DFT results

Task: estimate the DFT (PBEsol) result for Ni3Cu3Sn2 in Pmm2 (+3% biaxial strain in the (100) plane).
Answer: mean atomic volume 13.5 Å³/atom